a-Si3N4 with 4.3 NH2/nm² and 4.3 NH/nm², reaction APTES → C9H22NO3Si* + H* (by N-H scission, opening one of the surface's Si-N bonds; APTES = (3-aminopropyl)triethoxysilane), 1.16 nm² cell by HSE06-D3(BJ)//r2SCAN+rVV10 (remark: r2SCAN+rVV10 missed its lab check on barriers; crowded by its periodic images; its edge-sharing tetrahedra may be unusually reactive; one patch of a glass that a learned potential made; the slab has a lower form) → activation energy Ea referenced to the adsorbed state 1.43 eV, ETS − E(separated reactants) -0.02 eV
bare AlN(11-20), reaction In (adatom) + Al (top layer) → In (top layer) + Al (adatom) (an adatom's exchange into the top layer), 1.07 nm² cell by HSE06-D3(BJ)//r2SCAN+rVV10 (remark: not checked against measurements) → activation barrier relative to an intermediate 3.44 eV, barrier for the back reaction out of an intermediate 0.27 eV
mono-H-terminated Si(111), one H per top-layer Si, etch step (*Si)GeH2Cl + HF(g) + H2O(g) → *SiH + GeH2ClF(g) + H2O(g) (HF breaking the last Ge-Si back bond, with H2O as the proton's relay), 1.15 nm² cell by r2SCAN+rVV10 (remark: this method missed its lab check on barriers) → activation energy Ea, referenced to the adsorbed state 1.84 eV, transition-state energy vs. reactants at infinite separation 1.02 eV, reverse barrier from the adsorbed products 1.60 eV
clean Cu(111), etch step HBr(g) → Br (on 3 Cu) + H (on 3 Cu) (HBr breaking its H-Br bond), 0.88 nm² cell by RPBE//r2SCAN+rVV10 (remark: not checked against measurements; the saddle covers only part of the step) → activation energy from an intermediate 0.13 eV, transition-state energy vs. reactants at infinite separation -0.80 eV, reverse barrier 0.12 eV, max_(i<j) (Ej − Ei) along the reaction path 0.18 eV
otherwise Cl-terminated Ge(001)-(2×1), reaction SiH2Cl2(g) → SiHCl2* + H* (dissociative adsorption) at the two atoms of one dimer (bare Ge and bare Ge), 2.56 nm² cell by rev-vdW-DF2//r2SCAN+rVV10 (remark: r2SCAN+rVV10 missed its lab check on barriers) → Ea (relative to the adsorbed state) 0.94 eV, saddle-point energy relative to the separated reactants 0.27 eV, reverse barrier 1.49 eV, ΔE‡_overall, largest rise from any state to a subsequent one 0.94 eV
hydroxylated wurtzite ZnO(0001) with 5.6 bridging OH/nm², reaction O-H* + SiMe3(NMe2) → O-SiMe3* + HNMe2 (first ligand exchange), 1.08 nm² cell by r2SCAN+rVV10 (remark: this method missed its lab check on barriers; a higher saddle may lie on the way; a more strongly bound state lies off this path; the polar slab has an unscreened field) → Ea (relative to the adsorbed state) 0.86 eV, maximum uphill energy along the full pathway through desorption, from any state to any later one 0.86 eV
amorphous InGaZnO4 with an OH coverage of 6.9 nm⁻², etch step *Zn + *OH + HI(g) → *Zn-I + H2O(g) (HI turning OH into H2O, with its I going to Zn), 1.16 nm² cell by r2SCAN+rVV10 (remark: not checked against measurements; no saddle was found; one patch of a glass that a learned potential made; the barrier from the intact adsorbed state is unknown; the surface is metastable, as it has a lower form) → activation energy from the initial state 0.00 eV, effective activation energy Ea,eff (largest uphill climb from any state to a later one, desorption included) 0.29 eV
otherwise H-covered Si(001)-2×1, with its top three layers of Ge, reaction Cl* + H* → HCl(g) (recombinative desorption) at neighbouring atoms of two dimers in one row (Ge-Cl and Ge-H), 2.36 nm² cell by HSE06-D3(BJ)//r2SCAN+rVV10 (remark: r2SCAN+rVV10 missed its lab check on barriers; its electronic state is in doubt; the saddle may be that of another motion) → activation energy 2.63 eV, reverse barrier from the adsorbed products 0.06 eV, maximum uphill energy along the full pathway through desorption, from any state to any later one 2.63 eV
amorphous SiO2 with 4.1 Si-CH3 per nm², etch step (*O)3Si(CH3) + HF(g) + H2O(g) → (*O)2SiF(CH3) + *OH + H2O(g) (HF breaking the Si-O back bond, with H2O as the proton's relay), at the Si that starts bonded to O at 1.62, O at 1.64, O at 1.67 and C at 1.85 Å, whose 1.62 Å bond breaks, 1.45 nm² cell by HSE06-D3(BJ)//r2SCAN+rVV10 with a ωB97M-V cluster correction (remark: r2SCAN+rVV10 missed its lab check on barriers; may include the release of crowding strain; one patch of a glass that a learned potential made; one site of one small amorphous model) → forward barrier from the adsorbed state 1.01 eV, relative TS energy (separated reactants = 0) 0.01 eV, reverse barrier from the adsorbed products 0.61 eV
amorphous TiO2 with 4.1 OH/nm², reaction O-H* + SiMe3(NMe2) → O-SiMe3* + HNMe2 (SiMe3(NMe2) = (dimethylamino)trimethylsilane), 1.46 nm² cell by rev-vdW-DF2//r2SCAN+rVV10 (remark: r2SCAN+rVV10 missed its lab check on barriers; one patch of a glass that a learned potential made) → activation energy Ea referenced to the adsorbed state 0.26 eV, ETS − E(separated reactants) -0.74 eV
hydroxylated MgO(111) with 13.1 bridging OH per nm², reaction O-H* + MoO2Cl2 → O-MoO2Cl* + HCl (first ligand exchange), 0.91 nm² cell by rev-vdW-DF2//r2SCAN+rVV10 (remark: r2SCAN+rVV10 missed its lab check on barriers) → Ea (relative to the adsorbed state) 0.26 eV, saddle-point energy relative to the separated reactants -0.86 eV, barrier for the back reaction out of an intermediate 0.69 eV, maximum uphill energy along the full pathway through desorption, from any state to any later one 0.48 eV
amorphous HfO2 with 6.7 OH/nm², reaction O-H* + SiMe3(NMe2) → O-SiMe3* + HNMe2 (SiMe3(NMe2) = (dimethylamino)trimethylsilane), 1.19 nm² cell by rev-vdW-DF2//r2SCAN+rVV10 (remark: r2SCAN+rVV10 missed its lab check on barriers; one patch of a glass that a learned potential made) → activation energy Ea referenced to the adsorbed state 0.59 eV, ETS − E(separated reactants) -0.29 eV